## SrAg (space group Pnma)
r2SCAN results
reflectivity for light of wavelength 450 nm: 61 %
reflectivity for light of wavelength 550 nm: 59 %
reflectivity for light of wavelength 633 nm: 66 %
reflectivity for light of wavelength 650 nm: 66 %